When zinc-blende SiGe is calculated with GW (G0W0@PBEsol), the calculated band gap is 1.0 eV. Experiment gives Si0.5Ge0.5 (alloy, amorphous) an optical gap of 1.43 eV (film, hydrogenated a-Si,Ge:H, about 50 at.% Ge, magnetron sputtered, Tauc plot).